{"compound": "Ba2ZrF8", "space_group": "#62", "method": "r²SCAN", "averaged Ba self-IFC [N/m]": 97, "averaged Zr self-IFC [N/m]": 463, "averaged F self-IFC [N/m]": 105}
{"compound": "GeSi2Se6", "space_group": "C2/c", "method": "r²SCAN+rVV10", "root-mean-square displacement of germanium atoms along a at 298 K [Å]": 0.101, "square root of the b-axis mean-square displacement of Ge at 298 K [Å]": 0.105, "298 K rms displacement ⟨u_c²⟩^(1/2) of germanium atoms [Å]": 0.118, "root-mean-square displacement of silicon atoms along a at 298 K [Å]": 0.103, "square root of the b-axis mean-square displacement of Si at 298 K [Å]": 0.101, "298 K rms displacement ⟨u_c²⟩^(1/2) of silicon atoms [Å]": 0.102}
{"compound": "Y4N2Te2S", "space_group": "C2/m", "method": "r²SCAN", "static εr": 15.9}
{"compound": "HfP2S6", "space_group": "Fdd2", "method": "r²SCAN and r²SCAN+rVV10", "remark": "signs depend on the cell's orientation", "ionic contribution to the clamped EO tensor element r23 [pm/V]": 1.87, "ionic contribution to the clamped EO tensor element r42 [pm/V]": 1.66, "ionic contribution to the clamped EO tensor element r33 [pm/V]": -2.77, "ionic contribution to the clamped EO tensor element r13 [pm/V]": 1.62, "ionic contribution to the clamped EO tensor element r51 [pm/V]": 0.42}
{"compound": "CsMgCl3·6H2O", "space_group": "#15", "method": "r²SCAN", "spontaneous polarization [μC cm⁻²]": 0.0}
{"compound": "LuFe4Al8", "space_group": "#139", "method": "GGA-PBEsol", "minority-spin electron-phonon coupling constant λ": 0.38, "λtr (minority spin)": 0.33}
{"compound": "Se2S", "space_group": "#4", "system": "mobile electrons", "method": "HSE06 + spin-orbit coupling", "S (600 K, doping 1e+18 cm⁻³) [uV/K]": -691, "S (600 K, doping 1e+19 cm⁻³) [uV/K]": -494, "S (600 K, doping 1e+20 cm⁻³) [uV/K]": -304, "S (600 K, doping 1e+21 cm⁻³) [uV/K]": -137}
{"compound": "V2O3F", "space_group": "#38", "system": "at 300 K", "method": "r²SCAN+U", "median heat-carrier MFP [nm]": 25, "median vg (heat carriers) [km s⁻¹]": 4.1, "median τ of heat-carrying phonons [ps]": 5.7}